dissociation of [Hg(C2H8N2)(H2O)3]²⁺ into [Hg(C2H8N2)(OH)(H2O)]⁺, H2O and H⁺ in water, ligand, in any protonation state: ethylenediamine
functional: DLPNO-CCSD(T)/CBS//B3LYP-D4 plus ωB97M-V/SMD solvation with no outer waters and a literature proton hydration energy
remark: the same calculation in ωB97M-V/SMD missed its lab check; the method's mean absolute error on like measurements is 4.4 log units
dissociation constant (pKa, 25 °C): -1.8

dissociation of [Hg(C2H3N3)(H2O)5]²⁺ into [Hg(C2H3N3)(OH)(H2O)]⁺, H⁺ and 3 H2O in water, ligand, in any protonation state: 1,2,4-triazole
functional: DLPNO-CCSD(T)/CBS//B3LYP-D4 plus ωB97M-V/SMD solvation with no outer waters and a literature proton hydration energy
remark: the same calculation in ωB97M-V/SMD missed its lab check; the method's mean absolute error on like measurements is 4.4 log units
dissociation constant (pKa, 25 °C): -9.0

aqueous-phase dissociation according to [BaF(H2O)7]⁺ ⇄ H⁺ + [BaF(OH)(H2O)4] + 2 H2O
functional: PBE0-D3(BJ)/SMD//B3LYP-D4 with no outer waters and a literature proton hydration energy
remark: the same calculation in ωB97M-V/SMD missed its lab check; the method's mean absolute error on like measurements is 4.1 log units
dissociation constant (pKa, 25 °C): 16.8

[Zn(C2H6O7P2)(H2O)4] = [Zn(C2H5O7P2)(H2O)4]⁻ + H⁺ in aqueous solution, ligand, in any protonation state: 1-hydroxyethane-1,1-diphosphonate
functional: r2SCAN-D4/SMD//B3LYP-D4 with no outer waters and a literature proton hydration energy
remark: the same calculation in ωB97M-V/SMD missed its lab check; the method's mean absolute error on like measurements is 4.0 log units
dissociation constant (pKa, 25 °C): 6.0

aqueous conversion of Fe(C4H4O6)(H2O)3 and H2O into the Fe(C4H4O6)(OH)(H2O)3⁻ anion and H⁺, ligand, in any protonation state: L-tartrate
functional: LC-ωPBE-D3(BJ)/SMD//B3LYP-D4 with no outer waters and a literature proton hydration energy
remark: the same calculation in ωB97M-V/SMD missed its lab check; the method's mean absolute error on like measurements is 4.1 log units
dissociation constant (pKa, 25 °C): 14.3

the aqueous equilibrium [TaO(H3SiO4)(OH)3(H2O)]⁻ ⇌ [TaO(H2SiO4)(OH)3(H2O)]²⁻ + H⁺, ligand, in any protonation state: silicate
functional: ωB97M-V/C-PCM//B3LYP-D4 with no outer waters and a literature proton hydration energy
remark: the same calculation in ωB97M-V/SMD missed its lab check
dissociation constant (pKa, 25 °C): 15.5

aqueous deprotonation reaction [Pb(C6H5O2)(H2O)2]⁺ → [Pb(C6H4O2)(H2O)2] + H⁺, ligand, in any protonation state: catecholate
functional: r2SCAN-D4/SMD//B3LYP-D4 with 12 explicit outer waters
remark: the same calculation in ωB97M-V/SMD missed its lab check; the method's mean absolute error on like measurements is 2.6 log units
dissociation constant (pKa, 25 °C): 2.0

the aqueous equilibrium [Bi(C6H6O7)(H2O)5]⁺ ⇌ [Bi(C6H5O7)(H2O)4] + H2O + H⁺, ligand, in any protonation state: citrate
functional: ωB97M-V/SMD//B3LYP-D4 with no outer waters and a literature proton hydration energy
remark: this method missed its lab check; the method's mean absolute error on like measurements is 4.1 log units
dissociation constant (pKa, 25 °C): -4.3
standard Gibbs free energy of reaction at 25 °C: -24.7 kJ/mol

the aqueous equilibrium [Sr(HSO4)(H2O)7]⁺ ⇌ [Sr(SO4)(H2O)7] + H⁺, ligand, in any protonation state: sulfate
functional: PBE0-D3(BJ)/SMD//B3LYP-D4 with 12 explicit outer waters
remark: the same calculation in ωB97M-V/SMD missed its lab check; the method's mean absolute error on like measurements is 2.2 log units
dissociation constant (pKa, 25 °C): 2.4

[TiO(C2H3O2)2(H2O)2] = [Ti(C2H3O2)2(OH)3]⁻ + H⁺ in aqueous solution, ligand, in any protonation state: acetate
functional: PBE0-D3(BJ)/SMD//B3LYP-D4 with 12 explicit outer waters
remark: the same calculation in ωB97M-V/SMD missed its lab check; the method's mean absolute error on like measurements is 2.2 log units
dissociation constant (pKa, 25 °C): 2.3

[Bi(SO4)(H2O)6]⁺(aq) + H2O(aq) ⇌ [Bi(SO4)(OH)(H2O)6](aq) + H⁺(aq), ligand, in any protonation state: sulfate
functional: ωB97M-V/SMD//B3LYP-D4 with 12 explicit outer waters
remark: this method missed its lab check; the method's mean absolute error on like measurements is 1.6 log units
dissociation constant (pKa, 25 °C): 2.2
standard Gibbs free energy of reaction at 25 °C: 12.6 kJ/mol

aqueous deprotonation reaction [Ru(NO3)2(H2O)4]⁺ → [Ru(NO3)2(OH)(H2O)3] + H⁺, ligand, in any protonation state: nitrate
functional: r2SCAN-D4/SMD//B3LYP-D4 with 12 explicit outer waters
remark: the same calculation in ωB97M-V/SMD missed its lab check; the method's mean absolute error on like measurements is 2.6 log units
dissociation constant (pKa, 25 °C): 0.6

proton dissociation step [Hf(C3H2O4)(H2O)6]^2+ <=> [Hf(C3H2O4)(OH)(H2O)5]^+ + H^+ in water, ligand, in any protonation state: malonate
functional: r2SCAN-D4/SMD//B3LYP-D4 with 12 explicit outer waters
remark: the same calculation in ωB97M-V/SMD missed its lab check; the method's mean absolute error on like measurements is 2.6 log units
dissociation constant (pKa, 25 °C): 1.4

aqueous deprotonation reaction [In(CH2N5)(CH3N5)(OH)(H2O)3]⁺ → [In(CH2N5)2(OH)(H2O)3] + H⁺, ligand, in any protonation state: 5-aminotetrazolate
functional: PBE0-D3(BJ)/SMD//B3LYP-D4 with no outer waters and a literature proton hydration energy
remark: the same calculation in ωB97M-V/SMD missed its lab check; the method's mean absolute error on like measurements is 4.1 log units
dissociation constant (pKa, 25 °C): 6.2

the aqueous equilibrium [Co(CH2N5)(H2O)5]²⁺ ⇌ [Co(CH2N5)(OH)(H2O)4]⁺ + H⁺, ligand, in any protonation state: 5-aminotetrazolate
functional: r2SCAN-D4/SMD//B3LYP-D4 with no outer waters and a literature proton hydration energy
remark: the same calculation in ωB97M-V/SMD missed its lab check; the method's mean absolute error on like measurements is 4.0 log units; a ligand is largely a radical, so the oxidation state is only formal; a structure keeps a stray imaginary mode
dissociation constant (pKa, 25 °C): -3.5

the aqueous equilibrium [Cd(C2H4NO2)(H2O)4]⁺ ⇌ [Cd(C2H4NO2)(OH)(H2O)3] + H⁺, ligand, in any protonation state: glycinate
functional: r2SCAN-D4/SMD//B3LYP-D4 with 12 explicit outer waters
remark: the same calculation in ωB97M-V/SMD missed its lab check; the method's mean absolute error on like measurements is 2.6 log units
dissociation constant (pKa, 25 °C): 9.2

[Cr(C6H5O7)(H2O)3] = [Cr(C6H5O7)(OH)(H2O)2]⁻ + H⁺ in aqueous solution, ligand, in any protonation state: citrate
functional: PBE0-D3(BJ)/SMD//B3LYP-D4 with no outer waters and a literature proton hydration energy
remark: the same calculation in ωB97M-V/SMD missed its lab check; the method's mean absolute error on like measurements is 4.1 log units
dissociation constant (pKa, 25 °C): 7.4

[B(C6H5O2)(OH)2] = [B(C6H4O2)(OH)2]⁻ + H⁺ in aqueous solution, ligand, in any protonation state: catecholate
functional: r2SCAN-D4/SMD//B3LYP-D4 with 12 explicit outer waters
remark: the same calculation in ωB97M-V/SMD missed its lab check; the method's mean absolute error on like measurements is 2.6 log units
dissociation constant (pKa, 25 °C): -0.9

aqueous-phase dissociation according to [Bi(C4H4O6)(H2O)5]⁺ ⇄ H⁺ + [Bi(C4H3O6)(H2O)3] + 2 H2O, ligand, in any protonation state: L-tartrate
functional: PBE0-D3(BJ)/SMD//B3LYP-D4 with 12 explicit outer waters
remark: the same calculation in ωB97M-V/SMD missed its lab check; the method's mean absolute error on like measurements is 2.2 log units
dissociation constant (pKa, 25 °C): -0.7

the aqueous equilibrium [Hf(C2O4)(H2O)6]²⁺ ⇌ [Hf(C2O4)(OH)(H2O)4]⁺ + H2O + H⁺, ligand, in any protonation state: oxalate
functional: r2SCAN-D4/SMD//B3LYP-D4 with no outer waters and a literature proton hydration energy
remark: the same calculation in ωB97M-V/SMD missed its lab check; the method's mean absolute error on like measurements is 4.0 log units
dissociation constant (pKa, 25 °C): -3.9

aqueous deprotonation reaction [Bi(C6H4O2)(H2O)3]⁺ → [Bi(C6H4O2)(OH)(H2O)2] + H⁺, ligand, in any protonation state: catecholate
functional: ωB97M-V/SMD//B3LYP-D4 with no outer waters and a literature proton hydration energy
remark: this method missed its lab check; the method's mean absolute error on like measurements is 4.1 log units
dissociation constant (pKa, 25 °C): 1.2
standard Gibbs free energy of reaction at 25 °C: 7.0 kJ/mol

proton dissociation step [Bi(C2HO4)(H2O)6]^2+ <=> [Bi(C2O4)(H2O)6]^+ + H^+ in water, ligand, in any protonation state: oxalate
functional: ωB97M-V/SMD//B3LYP-D4 with 12 explicit outer waters plus a DLPNO-CCSD(T) correction found without them
remark: the same calculation in ωB97M-V/SMD missed its lab check; the method's mean absolute error on like measurements is 1.9 log units
dissociation constant (pKa, 25 °C): -4.4

aqueous equilibrium [Pb(C2H5O7P2)(H2O)3]⁻ ⇌ [Pb(C2H4O7P2)(H2O)]²⁻ + 2 H2O + H⁺, ligand, in any protonation state: 1-hydroxyethane-1,1-diphosphonate
functional: ωB97M-V/SMD//B3LYP-D4 with no outer waters and a literature proton hydration energy
remark: this method missed its lab check; the method's mean absolute error on like measurements is 4.1 log units
dissociation constant (pKa, 25 °C): 2.7
standard Gibbs free energy of reaction at 25 °C: 15.4 kJ/mol

[Mg(C2O4)(H2O)4] = [Mg(C2O4)(OH)(H2O)3]⁻ + H⁺ in aqueous solution, ligand, in any protonation state: oxalate
functional: PBE0-D3(BJ)/SMD//B3LYP-D4 with no outer waters and a literature proton hydration energy
remark: the same calculation in ωB97M-V/SMD missed its lab check; the method's mean absolute error on like measurements is 4.1 log units
dissociation constant (pKa, 25 °C): 16.3

aqueous equilibrium [Ba(C2H5O7P2)(H2O)6]⁻ ⇌ [Ba(C2H4O7P2)(H2O)4]²⁻ + 2 H2O + H⁺, ligand, in any protonation state: 1-hydroxyethane-1,1-diphosphonate
functional: ωB97M-V/C-PCM//B3LYP-D4 with no outer waters and a literature proton hydration energy
remark: the same calculation in ωB97M-V/SMD missed its lab check
dissociation constant (pKa, 25 °C): 16.8

[GaF3(H2O)3] = [GaF3(OH)(H2O)2]⁻ + H⁺ in aqueous solution
functional: PBE0-D3(BJ)/SMD//B3LYP-D4 with 12 explicit outer waters
remark: the same calculation in ωB97M-V/SMD missed its lab check; the method's mean absolute error on like measurements is 2.2 log units
dissociation constant (pKa, 25 °C): 5.9

acid dissociation [WO2(C2HO4)(C2H2O4)(OH)(H2O)] ⇌ [WO2(C2HO4)(C2O4)(H2O)]⁻ + H2O + H⁺ in aqueous solution, ligand, in any protonation state: oxalate
functional: ωB97M-V/SMD//B3LYP-D4 with no outer waters and a literature proton hydration energy
remark: this method missed its lab check; the method's mean absolute error on like measurements is 4.1 log units
dissociation constant (pKa, 25 °C): -11.3
standard Gibbs free energy of reaction at 25 °C: -64.5 kJ/mol

acid ionization of [Fe(C3H4N2)2(H2O)4]³⁺ in water to H⁺ and the conjugate base [Fe(C3H4N2)2(OH)(H2O)3]²⁺, ligand, in any protonation state: pyrazole
functional: PBE0-D3(BJ)/SMD//B3LYP-D4 with no outer waters and a literature proton hydration energy
remark: the same calculation in ωB97M-V/SMD missed its lab check; the method's mean absolute error on like measurements is 4.1 log units
dissociation constant (pKa, 25 °C): -4.2

loss of H⁺ from [Y(H2PO4)(H2O)7]²⁺ with uptake of H2O, giving [Y(HPO4)(H2O)8]⁺ in aqueous solution, ligand, in any protonation state: phosphate
functional: ωB97M-V/SMD//B3LYP-D4 with no outer waters and a literature proton hydration energy
remark: this method missed its lab check; the method's mean absolute error on like measurements is 4.1 log units
dissociation constant (pKa, 25 °C): 4.1
standard Gibbs free energy of reaction at 25 °C: 23.3 kJ/mol